Simulation summary

crystal; space group; system; method; remark; result
monoclinic zirconium dioxide; P21/c, #14; Re_Zr defect, spin-polarized, total moment 1 μB at charge state +2 and 2 μB at charge state +1; r2SCAN; this method missed its lab check; "transition level above valence band (+2/+1) 1.46 eV; transition level below conduction band (+2/+1) 2.70 eV"
interstitial oxygen in amorphous indium zinc oxide (In:Zn = 1:5); -; at a site where it rests at charge 0 as a peroxide ion, with O bonded to In at 2.19 Å, Zn at 2.32 Å, and O bonded to Zn at 1.99 Å, Zn at 2.02 Å, In at 2.34 Å; HSE06; "a learned potential made the glass; not checked against measurements, and a related check on crystals missed; one site in one model; includes a lasting rearrangement of the glass"; transition level above valence band (0/-2) 1.00 eV